Compound	Space group	Case	Theory	Remark	Result
OH-terminated α-cristobalite SiO$_2$(101) with 4.9 OH nm⁻² as single silanols	-	reaction O-Ta(NMe2)4* + H2 → O-TaH(NMe2)3* + HNMe2 (co-reactant's ligand exchange; following O-H* + Ta(NMe2)5 → O-Ta(NMe2)4* + HNMe2; the grafted Ta is bonded to one O of the surface), lateral cell size 1.63 nm²	RPBE//r2SCAN+rVV10	r2SCAN+rVV10 missed its lab check on barriers	E(TS) − E(adsorbed reactants) 1.01 eV; ΔE‡ relative to separated reactants 1.07 eV; reverse activation energy relative to the adsorbed products 0.93 eV; maximum rise in energy from any state to a later one on the full reaction and desorption profile 1.07 eV
zinc-blende GaAs	F-43m	Be on Ga's site next to Se on As's site, charge 0, atom: Be with 3 As at 2.28 Å and 1 Se at 2.39 Å, part of the defect	r2SCAN	-	Be Bader charge q (ground state) 1.55 e
O vacancy near the interface of SiO$_2$ on Si$_{0.5}$Ge$_{0.5}$(001) at the in-plane lattice constant of Si	-	5.7 Å into the amorphous SiO2 from interface 1, total charge 0, reaction: Si-Si + a free H atom → Si• + H-Si, or a bridge of H	HISS	one path at one site in one model; not checked against measurements	forward activation energy 0.05 eV; reverse energy barrier 2.10 eV; E$_{FS}$ − E$_{IS}$ -2.05 eV
monoclinic HfO$_2$	P2$_1$/c, No. 14	Sr-on-Hf substitution paired with a W-on-Hf substitution, charge -2, spin 1, about C1 symmetry, nucleus: Hf with 7 O at 1.95 to 2.35 Å, 3.43 Å from the atom with the most spin	HSE06	hardly checked against measurements for such a metal; the isotropic part lacks core polarization	isotropic hyperfine coupling constant of ¹⁷⁷Hf 4.50 MHz; ¹⁷⁷Hf anisotropic hyperfine parameter b (A∥ = a + 2b) 0.47 MHz
surface reaction NiI$_2$_ads → NiI_ads + I_ads on NiSi(010) terminated by both Ni and Si atoms (axis convention b < a < c)	-	-	harmonic transition-state theory on rev-vdW-DF2	this method missed its lab check on barriers	lg(k$_{fwd}$/s⁻¹) at 200 °C 10.6; lg(k$_{fwd}$/s⁻¹) at 300 °C 10.9; lg(k$_{fwd}$/s⁻¹) at 400 °C 11.2; log₁₀(k_−1/s⁻¹), reverse step, per site with θ = 1 for each reacting adsorbate, T = 300 °C 9.2
CH$_3$F* dissociation to CH$_3$* + F* at the (100) surface of rhodium	-	-	rev-vdW-DF2	a lower path, on which other bonds change too, may exist	carbon-fluorine distance in the activated complex (bond being broken) 1.93 Å; transition-state imaginary-mode wavenumber with immobile slab atoms, sign dropped 501 cm-1; net atomic Bader charges summed over the adsorbate in the transition state -0.28 e; zero-point energy correction to the forward activation energy -0.12 eV
PtAl$_2$	Fm-3m, No. 225	fluorite structure, strained along the (100) plane normal with transverse dimensions clamped	r2SCAN	not checked against measurements; approximate; only a few wavevectors were tested	soft-phonon-limited theoretical strength (true stress) 26.3 GPa; engineering strain at which the crystal first becomes unstable in tension 24.1 %
one Ga atom on substrate-free monolayer 1H-MoSe$_2$ with a Mo-centred vacancy including three of its first-shell Se atoms (cut from the top face)	-	-	rev-vdW-DF2 on r2SCAN+rVV10 geometries	not checked against measurements; leaving the opening costs more	ΔE‡ for passage through the sheet from the most stable site 0.62 eV